## pristine Cu(110), MoO2Cl2 adsorbed on a full inhibitor layer of aniline (bound by aniline → C6H6N* + ½ H2; 3.7 per nm²), less one molecule per cell,, 1.08 nm² cell, gas at 10 Pa
transition-state theory on r2SCAN+rVV10 results
remark: not checked against measurements; with estimated vibrations
log10 of the equilibrium fractional coverage by the intact molecule, ignoring reactions (400 °C): 0.0

## OH/H-terminated Si(100)-(2×1) (one of each per dimer, all OH on the same side of the dimer row), reaction Si-H* + MoCl5 → Si-Cl* + MoHCl4 at a full inhibitor layer of (dimethylamino)trimethylsilane (bound by SiMe3(NMe2) + H* → SiC3H9* + C2H7N; 3.4 per nm²), less one molecule per cell,, 1.18 nm² cell
r2SCAN+rVV10 results
remark: an unconfirmed saddle
reacting Si-Cl distance at the transition state: 3.50 Å
reacting Mo-H distance at the transition state: 2.12 Å
reacting Si-H distance at the transition state: 1.53 Å
reacting Mo-Cl distance at the transition state: 2.29 Å

## a-Al2O3 (7.2 OH/nm²), reaction O-H* + AsH3 → O-AsH2* + H2 (with that O pulled off the surface in the product's settled form, so that the unit has no bond to the surface), 1.11 nm² cell, gas at 10 Pa
transition-state theory on HSE06-D3(BJ)//r2SCAN+rVV10 results
remark: r2SCAN+rVV10 missed its lab check on sticking probabilities; a lower path may exist; one patch of a glass that a learned potential made; the slab has a lower form
Arrhenius activation energy of the reaction from the adsorbed state (250 °C): 1.92 eV
log10 of the rate constant of the reaction from the adsorbed state in s⁻¹ (250 °C): -7.4
log10 of the reaction probability per collision (250 °C): -18.9

## a-HfO2 (6.7 OH/nm²), reaction O-H* + HfCl4 → O-HfCl3* + HCl at a full inhibitor layer of dichlorodimethylsilane (bound by SiMe2Cl2 + H* → SiC2H6Cl* + HCl; 3.3 per nm²), 1.19 nm² cell, gas at 10 Pa
transition-state theory on ωB97M-V//r2SCAN+rVV10 results
remark: not checked against measurements; one patch of a glass that a learned potential made; with estimated vibrations
log10 of the net rate per site in s⁻¹, ignoring competing reactions (150 °C): -15.0
log10 of the net rate per site in s⁻¹, ignoring competing reactions (250 °C): -12.4
log10 of the net rate per site in s⁻¹, ignoring competing reactions (350 °C): -10.6

## bare TiN(100), reaction RuCpEt(CO)2 → Ru(C5H5)Et(CO)* + CO* (RuCpEt(CO)2 = dicarbonyl(cyclopentadienyl)(ethyl)ruthenium) at a full inhibitor layer of acetic acid (bound by AcOH → C2H3O2* + ½ H2; 5.6 per nm²), less one molecule per cell,, 1.78 nm² cell, gas at 10 Pa
transition-state theory on optB88-vdW//r2SCAN+rVV10 results
remark: not checked against measurements; with estimated vibrations
log10 of the rate constant of the reaction from the adsorbed state in s⁻¹ (250 °C): -4.9

## bare (100) face of TiC vs. amorphous HfO2 with 6.7 OH per nm², initial uptake of tetrakis(dimethylamido)hafnium with no inhibitor, precursor at 10 Pa
transition-state theory on rev-vdW-DF2//r2SCAN+rVV10 (no better than guessing on published processes) results
remark: this method missed its lab check on sticking probabilities; first steps on ideal surfaces, not a film's selectivity; one patch of a glass that a learned potential made; this approach missed its lab check on selectivity; uptake on TiC(100) may be too high
log10 of the uptake rate on TiC(100) over that on HfO2 (150 °C): 0.0

## bare W(110), reaction SiH3(NiPr2) → SiH2(NiPr2)* + H* (SiH3(NiPr2) = (diisopropylamino)silane) at a full inhibitor layer of butanethiol (bound by BuSH → C4H9S* + ½ H2; 6.1 per nm²), less one molecule per cell,, 1.48 nm² cell, gas at 10 Pa
transition-state theory on r2SCAN+rVV10 results
remark: not checked against measurements; from a constrained structure, not a true saddle; the reference layer relaxed to a lower form; the top may be a constrained point on the way into the layer; with estimated vibrations
Arrhenius activation energy of the reaction from the adsorbed state (250 °C): 1.17 eV
log10 of the prefactor of the reaction from the adsorbed state in s⁻¹ (250 °C): 12.1
log10 of the rate constant of the reaction from the adsorbed state in s⁻¹ (250 °C): 0.8
log10 of the reverse rate constant in s⁻¹ (250 °C): 3.8
log10 of the reaction probability per collision (250 °C): -13.2

## β-Si3N4(0001) with 6.0 OH and 6.0 NH per nm², carrying the product of O-H* + Ru(cymene)(chd) → O-Ru(cymene)(chd·H)*, reaction Ru(cymene)(chd·H)* + H2 → Ru(chd·H)(H2)* + cymene, 1.50 nm² cell
optB88-vdW//r2SCAN+rVV10 results
remark: not checked against measurements; the slab has a lower form
reaction energy (from the separated reactants to the separated products): 1.25 eV

## pristine Ru(0001), reaction Hf(MeCp)2Me2 → C14H19Hf* + H* (by C-H scission; Hf(MeCp)2Me2 = dimethylbis(methylcyclopentadienyl)hafnium) at a full inhibitor layer of butanethiol (bound by BuSH → C4H9S* + ½ H2; 5.7 per nm²), 1.57 nm² cell, gas at 10 Pa
transition-state theory on optB88-vdW//r2SCAN+rVV10 results
remark: not checked against measurements; from a constrained structure, not a true saddle; the final products' energy is unknown; with estimated vibrations
log10 of the net rate per site in s⁻¹, ignoring competing reactions (150 °C): -62.6
log10 of the net rate per site in s⁻¹, ignoring competing reactions (250 °C): -51.3
log10 of the net rate per site in s⁻¹, ignoring competing reactions (350 °C): -43.6

## methylated a-SiO2 slab modeling SiOCH, bearing 2.8 Si-CH3 groups and 1.4 OH groups per nm², reaction [C9H17N2]* + Ru(tmm)(CO)3 → [C9H17N2]Ru(tmm)(CO)2* + CO (Ru(tmm)(CO)3 = tricarbonyl(trimethylenemethane)ruthenium) at a full inhibitor layer of 1,3-diisopropylimidazol-2-ylidene (bound by IiPr + H* → C9H17N2*; 0.7 per nm²), 1.45 nm² cell
r2SCAN+rVV10 results
remark: not checked against measurements; a higher saddle may lie on the way; from a constrained structure, not a true saddle; one patch of a glass that a learned potential made; the slab may have a lower form
transition-state energy (relative to the separated reactants): 1.98 eV
activation barrier (from the adsorbed state): 2.54 eV

## disordered RuO2 layer on Ru(0001), with 3.8 OH per nm² (a model of ruthenium's native oxide), reaction C3H9OSi* + H2 → C3H10OSi + H* at a full inhibitor layer of (dimethylamino)trimethylsilane (bound by SiMe3(NMe2) + H* → SiC3H9* + C2H7N; 2.5 per nm²), 1.57 nm² cell, gas at 10 Pa
transition-state theory on rev-vdW-DF2//r2SCAN+rVV10 results
remark: r2SCAN+rVV10 missed its lab check on layers' densities and losses; an unconfirmed saddle; its electronic state is in doubt; one patch of a glass that a learned potential made; the loss may only thin the layer; the saddle covers only part of the step; the top comes before the co-reactant splits; with estimated vibrations
log10 of the net rate per site in s⁻¹, ignoring competing reactions (150 °C): -1.0
log10 of the net rate per site in s⁻¹, ignoring competing reactions (250 °C): -0.1
log10 of the net rate per site in s⁻¹, ignoring competing reactions (350 °C): 0.6
log10 of the net rate per site in s⁻¹, ignoring competing reactions (450 °C): 1.1

## hydroxylated monoclinic ZrO2(-111), with 4.5 bridging OH per nm², carrying the product of O-H* + Ru(dmpd)2 → O-Ru(dmpd)* + Hdmpd, reaction Ru(dmpd)* + H2 → RuH(dmpd)* + H* (with that H on an atom that held the fragment), 1.33 nm² cell, gas at 10 Pa
transition-state theory on ωB97M-V//r2SCAN+rVV10 results
remark: not checked against measurements; the precursor's own reaction is doubtful
log10 of the reverse rate constant in s⁻¹ (250 °C): 5.4